DFT results

Fe$_{4}$Ga$_{2}$InMgRu$_{8}$ [I4/mmm] by TM → total magnetic moment per atom 0.74 Bohr magnetons per atom
CrSe$_{6}$Ta$_{2}$ [C2/m], ultrathin sheet, 2-layer-thick film by HSE06 → theoretical band gap E$_{g}$ 0.00 eV
wurtzite InSb [P63mc] by HSE06 → theoretical band gap E$_{g}$ 0.33 eV; vs measured: InSb (ZnS type, F-43m): band gap = 0.17 eV (298 K)
Au$_{6}$Ba$_{2}$In$_{3}$Tl$_{3}$ [Pm] by HISS → DOS near E$_{F}$ (about ±0.4 eV) 0.308 states/eV per atom, energy of mixing ΔE$_{mix}$ (reference states: BaAu$_{3}$In$_{3}$ and BaAu$_{3}$Tl$_{3}$, both in space group Pmmn) 1.856 meV atom⁻¹
ytterbium vanadate [I4$_{1}$/amd] by MS-PBEl (remark: 4f moments left out) → total magnetic moment per atom 0.00 Bohr magnetons per atom
As$_{6}$Ge$_{3}$Mg$_{4}$P$_{2}$Si [P1] by PET-OMAD-S (machine-learned potential) → polycrystalline shear wave velocity 2.621 km s⁻¹, Debye temperature (elastic) 304.3 K
scheelite-type scandium orthovanadate, substitutional lead impurity at the vanadium site, dopant: Pb, 25% by PBEsol → total spin magnetic moment of the cell 0.993 μB, largest local spin magnetic moment μ$_{spin}$ 0.102 μB
Au$_{2}$Lu$_{2}$Sn [P4$_{2}$/mnm] by PBEsol → incompressibility 100 GPa
ScFe4As2 [P42/mnm] by PBEsol+DMFT → largest long-lived d-shell local moment in the paramagnetic state 0.715 μB, largest instantaneous d-shell magnetic moment 1.891 μB, quasiparticle mass enhancement 1/Z 1.923
C$_{6}$Hf$_{7}$N$_{2}$Ta [Cm], neutral hafnium vacancy defect (site 7 of 7), cell size N$_{atoms}$ = 48 by r²SCAN+SOC → DOS near E$_{F}$ (about ±0.4 eV) 0.160 states/eV per atom
Al$_{2}$Co$_{3}$Ga [P4/mmm], substitutional mercury impurity at the gallium site, 1 out of 4 by TASK → DOS near E$_{F}$ (about ±0.4 eV) 0.439 states/eV per atom
2H-tantalum(IV) sulfide [P6$_{3}$/mmc] by HISS → DOS near E$_{F}$ (about ±0.4 eV) 0.531 states/eV per atom
AuGa$_{2}$Pt$_{2}$ [P4/mbm], (100) slab, film thickness 7.4 Å by r2SCAN → average nearest-neighbor distance ⟨d$_{NN}$⟩ 2.569 angstrom, film thickness (nucleus to nucleus) 5.907 angstrom, min. internuclear distance 2.511 angstrom
Co$_{4}$GeNb$_{4}$Si$_{3}$ [P$\bar{4}$3m] by HSE06 → density ρ 7.308 g/cm3, average nearest-neighbor distance ⟨d$_{NN}$⟩ 2.408 angstrom, lattice parameter along the a axis 5.579 angstrom, average distance from Ge to its 4 nearest neighbors 2.438 angstrom, average distance from Si to its 4 nearest neighbors 2.408 angstrom
AsBi$_{2}$Ni$_{4}$P$_{3}$Sb$_{2}$ [P1] by r2SCAN → formation energy -0.14 eV per atom
ordered Ba$_{0.5}$Sr$_{0.25}$Ca$_{0.25}$ [P4mm] by HSE06 → DOS near E$_{F}$ (about ±0.4 eV) 1.111 states/eV per atom